Calculated properties

r2SCAN meta-GGA predicts that Hf2MoZn2 in Cmmm has a C44 of 20.5 GPa, a C55 of 55.5 GPa and a C66 of 43.9 GPa.

r2SCAN+rVV10 shifted to the HSE06 gap gives orthorhombic HgBeTe2 in Pmc2_1, #26 a computed energy difference ΔE (absorption onset minus band gap) of 0.36 eV, a photon energy hν at the 10 per micron onset of direct absorption of 2.54 eV, an optical absorption coefficient for vertical transitions at a wavelength of 589 nm of 4.9 per μm and an ideal solar conversion efficiency of a 0.5 micron thick PV cell without phonon-assisted absorption of 22.9 %.

r2SCAN meta-GGA gives CoPd<sub>2</sub>Au in P4/mmm, #123 an avg. Bader charge (Co) of 0.50 e, an avg. Bader charge (Pd) of -0.19 e and an avg. Bader charge (Au) of -0.12 e.

r2SCAN meta-GGA gives YAgGa in P-6m2, #187 a formation energy from the elements of -0.6 eV atom⁻¹.

r2SCAN+rVV10 gives triclinic C8H17NSSi in P-1 a n(N 2p) per atom summed over filled states of 2.9, a band center ε_2p − E<sub>VBM</sub> of occupied N states of -5.42 eV, a n(H 1s) per atom summed over filled states of 0.6, a band center ε_1s − E<sub>VBM</sub> of occupied H states of -5.16 eV, a n(Si 3p) per atom summed over filled states of 1.6 and a band center ε_3p − E<sub>VBM</sub> of occupied Si states of -3.19 eV.

r2SCAN+U predicts that CsPu(AsO<sub>4</sub>)<sub>2</sub> in P-3, #147 has an average Bader volume of Cs of 38.6 Å³, an average Bader volume of Pu of 14.8 Å³, an average Bader volume of As of 8.3 Å³ and an average Bader volume of O of 17.8 Å³.

HSE06 hybrid DFT gives Co(PF6)2 in P-1 a computed smallest direct gap of 5.35 eV.

r2SCAN meta-GGA gives Ca<sub>4</sub>RhPt in C2/c, #15 a reflectivity for light of wavelength 450 nm of 42 %, a reflectivity for light of wavelength 550 nm of 50 %, a reflectivity for light of wavelength 633 nm of 54 % and a reflectivity for light of wavelength 650 nm of 55 %.